Q: What does rev-vdW-DF2 give for the elementary step SiHN(CH3)2* + * → N(CH3)2* + SiH* on Mo(110) (remark: this method missed its lab check)?
A: The activation barrier from the adsorbed reactant is 0.41 eV.

Task: estimate the r²SCAN+rVV10//rev-vdW-DF2 result for the elementary step RuO(CH2CHCHCH2)* + * → RuO* + CH2CHCHCH2* on Ru(0001) (remark: the same calculation in rev-vdW-DF2 missed its lab check).
Answer: activation barrier from the adsorbed reactant 0.71 eV

Task: estimate the RPBE//rev-vdW-DF2 result for *AlCl2 → *AlCl + *Cl over Rh(211) (remark: the top lies below the separated reactants or products).
Answer: activation barrier from the adsorbed reactant -0.07 eV